Relaxed structures from a DFT study of Ca on La's site next to Mg on Al's site in LaAlO3 (R-3c)

They can include metastable forms and reference structures, such as a clean host or a free molecule. Learned potentials proposed many of the starting structures, and made any amorphous part.

A periodic cell (Al65CaLa65MgO198, charge -2), relaxed in r2SCAN:
330
Lattice="-8.0532 10.8488 -8.7407 -8.0532 -10.8488 8.7407 5.3688 9.299 13.1111" pbc="T T T"
O -6.634 8.387 -5.463
O -9.316 8.673 -5.456
La -8.054 10.847 -5.463
Al -8.054 7.751 -4.369
O -10.562 4.649 -3.268
La -8.054 4.654 -3.28
O -5.198 4.654 -3.278
O -6.793 6.835 -3.277
O -9.473 7.12 -3.27
O -4.111 7.132 -3.26
O -7.884 9.3 -3.275
La -5.361 9.296 -3.282
O -6.789 11.767 -3.274
Al -10.741 6.201 -2.185
Al -5.366 6.201 -2.186
Al -8.053 10.848 -2.185
Al -5.368 15.496 -2.185
O -13.591 3.106 -1.092
La -10.745 3.107 -1.098
O -8.226 3.107 -1.096
La -5.361 3.105 -1.098
O -2.847 3.101 -1.088
O -12 5.29 -1.089
O -6.633 5.284 -1.097
O -9.317 5.576 -1.083
O -3.95 5.569 -1.084
O -5.541 7.748 -1.085
La -8.054 7.753 -1.093
O -3.951 9.933 -1.096
O -6.633 10.215 -1.087
La -5.369 12.395 -1.092
Al -10.742 0.005 -0.001
Al -5.367 0.005 0.003
Al 0.001 0.002 0.001
Al -8.054 4.651 -0.001
Al -2.684 4.653 -0.002
Al -5.369 9.299 0.001
O -14.85 -0.918 1.096
O -9.49 -0.901 1.094
O -4.109 -0.92 1.092
O -12.173 -0.616 1.093
O -6.787 -0.585 1.109
O -1.425 -0.63 1.094
La -8.057 1.545 1.088
O 0.163 1.549 1.099
La -13.423 1.553 1.09
O -10.574 1.56 1.091
O -5.186 1.564 1.088
La -2.682 1.552 1.09
O -12.161 3.737 1.09
O -6.79 3.734 1.086
O -1.422 3.736 1.094
O -9.476 4.024 1.098
O -4.104 4.024 1.099
La -10.741 6.203 1.092
O -7.881 6.199 1.095
La -5.366 6.201 1.09
O -2.52 6.2 1.096
O -9.472 8.375 1.086
O -4.107 8.384 1.092
O -6.79 8.668 1.1
O -5.2 10.848 1.092
La -2.684 10.848 1.092
La -8.05 10.856 1.101
O -6.784 13.027 1.082
O -4.105 13.313 1.094
La -5.369 15.493 1.099
O -4.113 17.674 1.096
Al -13.417 -1.552 2.183
Al -8.053 -1.55 2.208
Al -2.692 -1.551 2.183
Al -10.739 3.101 2.184
Al -5.368 3.101 2.183
Al -0.001 3.1 2.185
Al -8.053 7.749 2.186
Al -2.684 7.749 2.184
Al -5.371 12.4 2.187
O -9.318 -2.468 3.287
O -3.943 -2.461 3.283
O -12.003 -2.177 3.285
O -6.613 -2.128 3.314
O -13.591 0.001 3.279
La -10.738 -0.014 3.271
O -8.237 0.01 3.277
La -5.367 -0.002 3.274
O -2.847 0.005 3.274
O -12.002 2.183 3.273
O -6.633 2.186 3.271
O -1.263 2.187 3.277
O -9.318 2.475 3.284
O -3.946 2.474 3.285
La -8.052 4.646 3.276
O -0.165 4.648 3.279
O -10.909 4.651 3.278
O -5.537 4.652 3.274
La -2.683 4.65 3.278
O -9.316 6.827 3.275
O -3.948 6.833 3.275
O -6.631 7.116 3.284
O -1.265 7.114 3.282
O -8.221 9.293 3.279
La -5.369 9.299 3.281
O -2.849 9.299 3.276
O -6.623 11.469 3.275
O -1.263 11.48 3.276
O -3.943 11.766 3.276
O -5.535 13.947 3.277
La -2.684 13.948 3.282
O -3.93 16.124 3.283
Al -10.719 -3.109 4.366
Al -5.388 -3.109 4.366
Al -13.421 1.549 4.369
Al -8.055 1.545 4.37
Al -2.683 1.55 4.371
Al -10.738 6.198 4.372
Al -5.369 6.197 4.371
Al -0.001 6.197 4.369
Al -8.053 10.845 4.377
Al -2.686 10.849 4.371
Al -5.367 15.502 4.372
La -10.704 -6.18 5.437
La -5.402 -6.177 5.438
La -8.055 -1.588 5.436
O -6.791 0.621 5.448
O -7.89 -6.217 5.496
O -9.488 -4.006 5.488
O -4.1 -4.017 5.459
O -6.776 -3.727 5.494
O -5.187 -1.556 5.484
La -2.693 -1.552 5.461
O -10.576 -1.544 5.465
O -12.16 0.637 5.461
O -1.418 0.632 5.456
O -9.477 0.924 5.47
O -4.102 0.914 5.466
O -13.252 3.101 5.457
La -10.738 3.095 5.461
O -7.884 3.095 5.463
La -5.368 3.095 5.463
O -2.517 3.097 5.465
La 0 3.098 5.465
O -9.475 5.275 5.457
O -4.105 5.276 5.454
O 1.263 5.282 5.459
O -12.159 5.566 5.469
O -6.792 5.561 5.462
O -1.422 5.562 5.462
O -10.567 7.743 5.468
La -8.052 7.746 5.466
O -5.199 7.74 5.468
La -2.683 7.748 5.466
O 0.161 7.746 5.462
O -6.791 9.905 5.456
O -1.428 9.928 5.462
O -9.481 10.215 5.466
O -4.113 10.216 5.454
O -7.85 12.366 5.486
La -5.374 12.406 5.464
O -2.519 12.397 5.465
O -4.108 14.577 5.463
O -1.442 14.873 5.456
La -2.685 17.049 5.464
Al -8.054 -4.648 6.532
Al -10.736 -0.002 6.554
Al -5.373 -0.003 6.554
Al -8.053 4.646 6.556
Al -2.685 4.648 6.56
Al -5.368 9.298 6.555
Al 0 9.299 6.557
Al -2.686 13.951 6.556
La -8.054 -7.74 7.637
La -10.732 -3.102 7.637
La -5.377 -3.099 7.639
O -2.855 -3.093 7.647
O -6.635 -0.912 7.649
O -1.264 -0.917 7.644
O -10.906 1.548 7.649
La -8.054 1.54 7.643
O -0.164 1.548 7.642
O -5.55 1.556 7.625
O -9.317 3.728 7.643
O -3.951 3.733 7.639
O 1.426 3.719 7.63
O -11.999 4.014 7.649
O -6.635 4.018 7.648
O -1.26 4.015 7.645
O -8.223 6.2 7.642
O -2.849 6.205 7.636
O -1.258 8.383 7.644
O -3.934 8.68 7.634
O 1.428 8.667 7.645
La -8.057 10.849 7.649
O -0.169 10.849 7.649
O -5.536 10.854 7.641
La -2.684 10.853 7.648
O -1.257 13.321 7.646
La -5.383 15.508 7.645
La 0.002 15.504 7.646
O -9.316 -5.559 7.655
O -6.636 -5.277 7.663
O -8.219 -3.099 7.654
O -9.322 -0.633 7.657
O -3.95 -0.621 7.665
La -2.685 1.555 7.653
La -10.737 6.199 7.652
La -5.363 6.193 7.654
La -0.007 6.196 7.654
O 2.516 6.195 7.651
O -6.622 8.376 7.654
O -9.311 8.665 7.65
O -3.939 13.031 7.653
O -6.616 13.332 7.657
O -2.854 15.502 7.65
Al -5.371 -6.196 8.738
Al -8.055 -1.551 8.738
Al -2.685 -1.549 8.743
Al -10.737 3.097 8.741
Al -5.371 3.094 8.737
Al 0.003 3.099 8.738
Al -8.055 7.747 8.743
Al 2.684 7.75 8.743
Al -2.687 7.753 8.738
Al -5.372 12.404 8.743
Al 0.003 12.402 8.743
O -6.79 -6.833 9.84
O -5.203 -4.65 9.84
La -8.054 -4.648 9.822
O -6.791 -2.468 9.83
O -9.474 -2.185 9.839
O -4.103 -2.183 9.844
O -7.893 -0.005 9.838
La -5.374 -0.001 9.837
O -2.504 -0.01 9.837
O -4.112 2.147 9.792
O -9.477 2.178 9.828
O -6.797 2.457 9.826
O -1.414 2.459 9.822
O -10.57 4.647 9.832
La -8.048 4.639 9.841
O -5.211 4.64 9.824
O 0.193 4.657 9.8
O -6.807 6.818 9.829
O -1.427 6.838 9.819
O -9.484 7.117 9.83
O -4.133 7.135 9.795
O 1.258 7.128 9.828
O -7.886 9.294 9.842
La -5.367 9.303 9.837
O -2.519 9.307 9.827
La -0.007 9.3 9.839
O 2.851 9.298 9.836
O -4.114 11.481 9.833
O 1.251 11.475 9.84
O -6.801 11.772 9.829
O -1.43 11.775 9.831
La -2.685 4.648 9.884
Al -5.37 -3.1 10.928
Al -8.05 1.55 10.927
Al -2.688 1.53 10.919
Al -10.737 6.2 10.927
Al -5.383 6.211 10.918
Al 0.017 6.206 10.918
Al -2.686 10.849 10.928
Al -8.056 10.855 10.927
Al 2.684 10.852 10.926
O -6.633 -8.381 12.023
La -5.371 -6.199 12.017
O -6.634 -4.021 12.015
O -3.949 -3.733 12.027
La -8.055 -1.55 12.019
O -5.549 -1.56 12.023
La -2.684 -1.544 12.031
O -3.956 0.595 12.004
O -6.633 0.917 12.022
O -1.251 0.908 12.022
O -2.878 3.03 11.958
O -8.23 3.1 12.013
La -5.34 3.113 12.045
La -0.029 3.118 12.046
O -6.641 5.277 12.018
O -1.185 5.296 11.964
O -9.312 5.571 12.018
O -3.992 5.63 11.964
O 1.461 5.58 12.003
La -8.05 7.746 12.028
La -2.686 7.718 12.044
O -10.904 7.751 12.019
O -5.564 7.78 11.998
O -0.162 7.768 12.013
La 2.678 7.75 12.028
O -9.308 9.931 12.029
O -3.942 9.934 12.019
O 1.431 9.936 12.023
O -6.629 10.239 12.022
O -1.253 10.235 12.016
O 4.112 10.22 12.021
Al -5.369 -0.006 13.113
Mg -2.685 4.65 13.132
Al -8.055 4.65 13.115
La -5.373 -3.101 14.207
O -4.117 -0.939 14.205
O -6.8 -0.641 14.201
O -5.214 1.528 14.213
La -8.046 1.55 14.204
La -2.683 1.613 14.221
O -6.837 3.712 14.221
O -1.359 3.656 14.228
O -4.205 3.993 14.228
O 1.277 4.019 14.208
O -7.885 6.201 14.207
La -5.315 6.165 14.218
La -0.057 6.171 14.219
O 2.866 6.201 14.208
O -2.491 6.292 14.233
Al -2.684 -1.545 15.296
Al -5.368 3.102 15.321
Al -0.004 3.1 15.321
Ca -2.686 4.651 16.327
O -3.941 -2.475 16.393
La -5.359 0.007 16.388
O -2.853 -0.005 16.394
O -1.227 2.142 16.423
O -6.626 2.168 16.397
O -3.939 2.471 16.401
O -5.586 4.644 16.419
O -0.171 4.657 16.396
Al -2.685 1.572 17.478
La -2.686 -1.542 18.575
O -1.437 0.618 18.589
O -4.114 0.914 18.575
